{"formula": "TaAl6", "sg": "I4/mmm", "case": "(101) slab, 8.4 Å thick layer", "xc": "DFT-LDA", "remark": "doubtful: it includes the strain energy of another functional's geometry", "surface formation energy [J/m2]": 1.54}
{"formula": "monoclinic scandium oxyfluoride", "sg": "P21/c", "case": "(010) slab, 10.2 Å thick layer", "xc": "PET-OMAD-S (machine-learned potential)", "surface formation energy [J/m2]": 2.01}
{"formula": "HfTiAuCu", "sg": "P4mm", "case": "(110) surface, 6.9 Å film", "xc": "r2SCAN+SOC", "remark": "doubtful: it includes the strain energy of another functional's geometry", "surface formation energy [J/m2]": 1.81}
{"formula": "C54 titanium digermanide", "sg": "Fddd", "case": "(001) slab, 10.9 Å thick layer", "xc": "PET-OMat-S (machine-learned potential)", "surface formation energy [J/m2]": 1.34}
{"formula": "WRu2Ga", "sg": "P4/mmm", "case": "(110) slab, 8.4 Å thick layer", "xc": "r2SCAN+SOC", "surface formation energy [J/m2]": 2.36}
{"formula": "ZrRuPdGa", "sg": "I-4m2", "case": "(100) slab, 8.4 Å thick layer", "xc": "r2SCAN+D3(BJ)-ATM", "surface formation energy [J/m2]": 2.15}
{"formula": "FeRh3Al2", "sg": "P4/mmm", "case": "(101) surface, 5.6 Å film", "xc": "N12", "remark": "doubtful: it includes the strain energy of another functional's geometry", "surface formation energy [J/m2]": 2.60}
{"formula": "Mg2TaN3", "sg": "C2/c", "case": "(110) surface, 14.9 Å film", "xc": "vdW-DF-C09", "remark": "doubtful: it includes the strain energy of another functional's geometry", "surface formation energy [J/m2]": 1.85}
{"formula": "ZrMoSi", "sg": "Pnma", "case": "(001) surface, 8.2 Å film", "xc": "MACE-MPA-0 (machine-learned potential)", "surface formation energy [J/m2]": 2.50}
{"formula": "AlBNP", "sg": "P3m1", "case": "(11-20) surface, 4.7 Å film", "xc": "WC", "remark": "doubtful: it includes the strain energy of another functional's geometry", "surface formation energy [J/m2]": 1.51}
{"formula": "RuCuAl3", "sg": "I4mm", "case": "(110) slab, 8.8 Å thick layer", "xc": "GGA-PBEsol", "surface formation energy [J/m2]": 1.43}
{"formula": "Ba3Cu2O6", "sg": "I4/mmm", "case": "(101) slab, 7.7 Å thick layer", "xc": "vdW-DF-cx", "remark": "doubtful: it includes the strain energy of another functional's geometry", "surface formation energy [J/m2]": 0.97}
{"formula": "NiZrGeAs", "sg": "P4/nmm", "case": "(100) slab, 7.4 Å thick layer", "xc": "GGA-PBEsol", "surface formation energy [J/m2]": 1.71}
{"formula": "Ti6Ir5", "sg": "Cmmm", "case": "(010) slab, 19.0 Å thick layer", "xc": "HSE06 hybrid DFT", "remark": "doubtful: it includes the strain energy of another functional's geometry", "surface formation energy [J/m2]": 1.98}
{"formula": "Al3PAs2", "sg": "Cmc21", "case": "(100) surface, 11.9 Å film", "xc": "TPSS", "remark": "doubtful: it includes the strain energy of another functional's geometry", "surface formation energy [J/m2]": 0.69}
{"formula": "K5AuCl4", "sg": "C2/m", "case": "(110) slab, 12.6 Å thick layer", "xc": "r2SCAN+D3(BJ)+SOC", "remark": "doubtful: it includes the strain energy of another functional's geometry", "surface formation energy [J/m2]": 0.40}
{"formula": "palladium(II) selenide (PdSe)", "sg": "P42/mmc", "case": "(101) slab, 9.5 Å thick layer", "xc": "r2SCAN meta-GGA", "surface formation energy [J/m2]": 0.59}
{"formula": "ScHf2Zr4", "sg": "R-3m", "case": "(11-20) slab, 6.4 Å thick layer", "xc": "HSE06 hybrid DFT", "remark": "doubtful: it includes the strain energy of another functional's geometry", "surface formation energy [J/m2]": 1.74}
{"formula": "Ti4TaN4", "sg": "I4/m", "case": "(100) slab, 10.0 Å thick layer", "xc": "GGA-PBEsol", "surface formation energy [J/m2]": 2.55}
{"formula": "Cd4HgSe2Te3", "sg": "R3m", "case": "(010) surface, 4.5 Å film", "xc": "HSEsol", "remark": "doubtful: it includes the strain energy of another functional's geometry", "surface formation energy [J/m2]": 0.22}
{"formula": "Fe2Pt2Pd5", "sg": "C2/m", "case": "(010) slab, 5.7 Å thick layer", "xc": "EAM (force field)", "surface formation energy [J/m2]": 1.94}
{"formula": "Nb4InTe4Se4", "sg": "F-43m", "case": "(001) surface, 16.5 Å film", "xc": "HSE06 hybrid DFT", "remark": "doubtful: it includes the strain energy of another functional's geometry", "surface formation energy [J/m2]": 0.13}
{"formula": "TiV4Pt5", "sg": "P4/mmm", "case": "(110) slab, 7.6 Å thick layer", "xc": "MS1", "remark": "doubtful: it includes the strain energy of another functional's geometry", "surface formation energy [J/m2]": 2.86}
{"formula": "Rb2TeBr4I2", "sg": "I4/m", "case": "(101) slab, 6.4 Å thick layer", "xc": "r2SCAN meta-GGA", "surface formation energy [J/m2]": 0.06}
{"formula": "BaLaAu4", "sg": "I-4m2", "case": "(100) surface, 6.3 Å film", "xc": "r2SCAN+SOC", "remark": "doubtful: it includes the strain energy of another functional's geometry", "surface formation energy [J/m2]": 0.86}
{"formula": "Mn3Ga2Al2", "sg": "C2/m", "case": "(100) surface, 12.1 Å film", "xc": "N12", "remark": "doubtful: it includes the strain energy of another functional's geometry", "surface formation energy [J/m2]": 1.96}
{"formula": "rubidium permanganate (RbMnO4)", "sg": "Pnma", "case": "(001) slab, 11.4 Å thick layer", "xc": "GGA-PBEsol", "surface formation energy [J/m2]": 0.11}
{"formula": "LaSc2Ga4", "sg": "Immm", "case": "(100) slab, 8.1 Å thick layer", "xc": "SG4", "remark": "doubtful: it includes the strain energy of another functional's geometry", "surface formation energy [J/m2]": 1.43}
{"formula": "YTi2Ir2", "sg": "I4/mmm", "case": "(100) slab, 6.3 Å thick layer", "xc": "r2SCAN meta-GGA", "surface formation energy [J/m2]": 1.91}
{"formula": "Ag2Cu3", "sg": "P4/mmm", "case": "(100) slab, 9.7 Å thick layer", "xc": "HSE06 hybrid DFT", "remark": "doubtful: it includes the strain energy of another functional's geometry", "surface formation energy [J/m2]": 1.09}
{"formula": "AlTiSiN", "sg": "P63mc", "case": "(11-20) slab, 5.7 Å thick layer", "xc": "MACE-MPA-0 (machine-learned potential)", "remark": "doubtful: the cells may differ in a second way, such as a distortion that only some of them made, so their differences needn't come from the stated change", "surface formation energy [J/m2]": 0.97}
{"formula": "GaMoO4F", "sg": "P4/nmm", "case": "(001) slab, 8.0 Å thick layer", "xc": "r2SCAN meta-GGA", "surface formation energy [J/m2]": 0.31}